Calculated properties

PbCdZnSe$_{3}$ in P3m1 / B3LYP / calculated smallest direct gap 2.393 eV